DFT results

Ag2TaSbO6 (R-3) by AM05 (remark: doubtful: the cell and its end members may not have kept one structure) → E<sub>mix</sub> (ref. AgTaO<sub>3</sub> and AgSbO<sub>3</sub>, both R-3c) 2.473 meV per atom